Computed values

Within HSE, a Si vacancy near the interface of SiO2 on Si(001) (model 3) (0.6 Å into the Si from interface 2, at a site bonded to 2 O + 2 Si) (remark: one site in one model; one charge is only metastable; includes a wider rearrangement of the stack; not converged with the cell's size; this method missed its lab check) is found to have a transition level above valence band of Si (+2/+1) of -1.09 eV, a transition level below conduction band of Si (+2/+1) of 2.21 eV, a transition level above valence band of amorphous SiO2 (+2/+1) of 3.06 eV, a transition level below conduction band of amorphous SiO2 (+2/+1) of 4.41 eV, a transition level above valence band of Si (0/-1) of 1.83 eV and a transition level below conduction band of Si (0/-1) of -0.71 eV.
interstitial H near the Si₄O₅N₂/Si(001) interface (0.1 Å into the Si from interface 1, bonded to 1 N at charge +1, bonded to 1 Si at charge -1) was studied in HSE (remark: one site in one model; this method missed its lab check), where its transition level above valence band of Si (+1/-1) equals 1.10 eV, its transition level below conduction band of Si (+1/-1) equals 0.03 eV, its transition level above valence band of amorphous Si4O5N2 (+1/-1) equals 3.59 eV and its transition level below conduction band of amorphous Si4O5N2 (+1/-1) equals 2.41 eV.
oxygen vacancy near the HfO₂/Si(001) interface (4.2 Å into the amorphous HfO2 from interface 2, the lower (001) face of Si against HfO2, at a site bonded to 3 Hf) was studied in r²SCAN (remark: one site in one model; one charge is only metastable; the defect moves or rebonds away from this site; not converged with the cell's size; a lower structure may be missing; the same calculation in HSE06 missed its lab check), where its transition level above valence band of Si (+2/+1) equals 2.03 eV and its transition level above valence band of Si (+2/0) equals 1.39 eV.
a Si dangling bond (backed by three Si) near the interface of HfO2/SiO2 on Si(001) (model 2) (0.6 Å into the Si from interface 4, the lower (001) face of Si against SiO2) was studied in HSE (remark: one site in one model; one charge is only metastable; this method failed its lab check), where its transition level above valence band of Si (+1/0) equals -0.11 eV, its transition level below conduction band of Si (+1/0) equals 1.24 eV, its transition level above valence band of amorphous HfO2 (+1/0) equals 2.63 eV, its transition level below conduction band of amorphous HfO2 (+1/0) equals 2.93 eV, its transition level above valence band of amorphous SiO2 (+1/0) equals 3.60 eV and its transition level below conduction band of amorphous SiO2 (+1/0) equals 3.87 eV.
Within TASK, nitrogen vacancy near the Si₃N₄/Si(001) interface (3.7 Å into the amorphous Si3N4 from interface 1, at a site bonded to 3 Si) (remark: one site in one model; the same calculation in HSE06 missed its lab check) is found to have a transition level above valence band of Si (+1/0) of 0.27 eV and a transition level above valence band of Si (0/-1) of 0.53 eV.